First-principles data

SrOsO3 in Pnma, (001) surface | r²SCAN | work function 4.87 eV
Fe13Si2 in P-1, (032) surface | r²SCAN | work function 4.74 eV
NOZr$_{3}$ in R$\bar{3}$, (0001) surface | r²SCAN | work function 4.15 eV
CuGe$_{4}$Hf$_{2}$ in Cmcm, (1 7 1) surface | r²SCAN | work function 4.50 eV
beta-Mn-type Al$_{2}$CMo$_{3}$, (3 1 0) surface | r²SCAN | work function 4.36 eV
Ag$_{3}$Ga$_{8}$Na$_{3}$ in Immm, (1 0 0) surface | r²SCAN | work function 3.99 eV
Ho5CuS4 (110) surface in I4/m | r²SCAN | work function 2.81 eV
L21 AgAuZn$_{2}$, (1 0 0) surface | r²SCAN | work function 4.26 eV
Sc4Zn3Ga in R-3m, (12-38) surface | r²SCAN | work function 3.60 eV
As$_{2}$Pd$_{2}$Sr in I4/mmm, (1 0 5) surface | r²SCAN | work function 3.31 eV
LiRh$_{4}$Sc$_{3}$ in R$\bar{3}$m, (10$\bar{1}$1) surface | r²SCAN | work function 3.55 eV
TaNb12Al3 in Pmmm, (102) surface | r²SCAN | work function 3.89 eV
ordered Mg$_{1.5}$Zn$_{0.5}$Au in Cmmm, (1 0 0) surface | r²SCAN | work function 3.95 eV
AlTb$_{2}$ in Pnma, (1 0 1) surface | r²SCAN | work function 3.34 eV
AuNb$_{3}$Zn in P2$_{1}$3, (2 1 0) surface | r²SCAN | work function 3.93 eV
AuCu3-type Sn$_{3}$Y, (2 1 1) surface | r²SCAN | work function 3.90 eV
Pd$_{5}$Te in C2/m, (1 1 0) surface | r²SCAN+rVV10 | work function 4.92 eV
Al$_{3}$Hf$_{2}$Mo in P6$_{3}$/mmc, (11$\bar{2}$0) surface | r²SCAN | work function 4.20 eV
Sc5Ge4 in Pnma, (101) surface | PBEsol | work function 4.03 eV
UIr3B2 in P6/mmm, (20-21) surface | r²SCAN | work function 4.22 eV
Ba$_{2}$Rh$_{2}$Sn in C2/c, (2 0 $\bar{1}$) surface | r²SCAN+rVV10 | work function 2.74 eV
Ru$_{3}$W in P6$_{3}$/mmc, (0001) surface | r²SCAN+rVV10 | work function 4.78 eV
Al$_{3}$Cu$_{2}$ in P$\bar{3}$m1, (01$\bar{1}$2) surface | r²SCAN | work function 4.59 eV
ThNbSi3 in P63/mmc, (10-12) surface | r²SCAN | work function 4.00 eV